When a Ca2Au5Zn5(011) slab in Pmmm is calculated with r2SCAN meta-GGA, the surface energy per unit area is 0.95 J/m2.
We ran DFT (PBEsol) on a Ga2OF4(100) slab in Cc and found that its surface energy per unit area is 0.67 J/m2.
When the (0001) surface of PtSnS4 in P-3m1 is calculated with r²SCAN+rVV10, the surface energy per unit area is 0.16 J/m2.
We ran r²SCAN+rVV10 on the (01-15) surface of Si2O3(CN2) in R32 and found that its surface energy per unit area is 1.34 J/m2.
We ran r2SCAN meta-GGA on a RbIrNbO6(110) slab in Cm (remark: may be polar) and found that its surface energy per unit area is 0.77 J/m2.
When a GaAlO3(0001) slab in R-3 is calculated with r2SCAN meta-GGA, the surface energy per unit area is 1.25 J/m2.
When a RbHg2AlTe4(01-12) slab in P3121 is calculated with r2SCAN meta-GGA, the surface energy per unit area is 0.21 J/m2.
When a C40 niobium disilicide(22-43) slab is calculated with r2SCAN meta-GGA, the surface energy per unit area is 2.16 J/m2.
We ran r2SCAN meta-GGA on a BeAl2SiAs4(110) slab in I-4 (remark: may be polar) and found that its surface energy per unit area is 0.97 J/m2.
We ran r2SCAN meta-GGA on a chalcopyrite-type LiPN2(001) slab (remark: may be polar) and found that its surface energy per unit area is 2.61 J/m2.
We ran r²SCAN+rVV10 on a CsW2(NO2)F14(100) slab in Pa-3 (remark: perhaps lowered by a distortion) and found that its surface energy per unit area is 0.21 J/m2.
When the (112) surface of MgFeScO4 in P4122 is calculated with r²SCAN+U, the surface energy per unit area is 1.60 J/m2.
When a Ba2SbBr(210) slab in Fd-3m is calculated with r²SCAN+rVV10, the surface energy per unit area is 0.55 J/m2.
We ran r2SCAN meta-GGA on a Ca2Rh3In(10-10) slab in P63/mmc and found that its surface energy per unit area is 1.32 J/m2.
When a Na2Li2Ca8BiSb3O4(102) slab in Pmmm is calculated with r²SCAN+rVV10 (remark: may be polar), the surface energy per unit area is 1.30 J/m2.
We ran r2SCAN meta-GGA on a Zn2Mo3O8(10-12) slab in P63mc (remark: may be polar) and found that its surface energy per unit area is 1.41 J/m2.
When an Y2Sc4O9(21-30) slab in P63cm is calculated with r2SCAN meta-GGA, the surface energy per unit area is 1.24 J/m2.
We ran r2SCAN meta-GGA on a Sc4Ti3O12(10-17) slab in R3m (remark: may be polar) and found that its surface energy per unit area is 1.17 J/m2.
We ran r2SCAN meta-GGA on the (11-1) surface of BaSeF in C2/m and found that its surface energy per unit area is 0.19 J/m2.
When an Y3InC2(041) slab in Cmcm is calculated with r2SCAN meta-GGA, the surface energy per unit area is 1.22 J/m2.
When an ErHf3Ru4(110) slab in Im-3m is calculated with r2SCAN meta-GGA, the surface energy per unit area is 2.40 J/m2.
When a NaNbO2(0001) slab in P63/mmc is calculated with r2SCAN meta-GGA (remark: may be polar), the surface energy per unit area is 1.92 J/m2.
When a GaHf2TaO8(103) slab in I-42m is calculated with r2SCAN meta-GGA, the surface energy per unit area is 1.47 J/m2.
When a monoclinic Co4Al13(20-1) slab in C2/m (no spin) is calculated with r2SCAN meta-GGA, the surface energy per unit area is 1.53 J/m2.
When the (311) surface of Zn5(NO3)2(OH)8·2H2O in C2/m is calculated with r²SCAN+rVV10, the surface energy per unit area is 0.45 J/m2.
We ran r²SCAN+rVV10 on the (10-11) surface plane of NOF3 (trifluoramine oxide) in R3m and found that its surface energy per unit area is 0.06 J/m2.
When the (102) surface of Ru2VSi in P4/mmm is calculated with r2SCAN meta-GGA, the surface energy per unit area is 2.34 J/m2.
We ran r2SCAN meta-GGA on a Zr2O(2-1-11) slab in P-31m and found that its surface energy per unit area is 1.84 J/m2.
When the (01-12) surface of ScTaBe7 in R-3m is calculated with r2SCAN meta-GGA, the surface energy per unit area is 2.57 J/m2.
We ran r²SCAN+rVV10 on a NaSrGe2O6(211) slab in Fm-3m and found that its surface energy per unit area is 0.93 J/m2.
We ran r²SCAN+rVV10 on the (11-26) surface plane of NF3 (nitrogen trifluoride) in R3c and found that its surface energy per unit area is 0.07 J/m2.
When the (12-32) surface plane of SrS2O6 (strontium dithionate) in R-3m is calculated with r2SCAN meta-GGA (remark: perhaps lowered by a distortion), the surface energy per unit area is 0.13 J/m2.